First-principles data

At the PBE level, TlO4Cl (space group No. 216) (+2.25% isotropic strain within the (110) plane) (remark: doubtful) shows an electron effective mass of 0.79 m_e.
According to LDA, Ca2HfZrO6 (space group No. 123) has an electron effective mass of 0.49 m_e.